First-principles data

rhombohedral Ta<sub>3</sub>W (#166), neutral Ta on the W site, periodic cell with 32 atoms
functional: DFT-r2SCAN
average outward displacement of the defect's nearest neighbors: 0.039 angstrom
greatest distance moved by any host atom: 0.043 angstrom